Formula	Space group	System	Theory	Energy per atom referenced to form 1 in space group P63mc [meV per atom]
6H-SiC	P63mc	started as P63mc (form 2)	r2SCAN+D3(BJ)	-0.22